DFT results

## alpha-GeTe in R3m
PET-MAD-S 1.6 (machine-learned potential) results
lowest optical phonon frequency at Γ (imaginary shown as negative): 112.0 cm-1

## ordered Mg$_{0.4}$Zn$_{0.6}$O in Imm2, orthorhombic
MACE-MPA-0 (machine-learned potential) results
lowest optical phonon frequency at Γ (imaginary shown as negative): 83.36 cm-1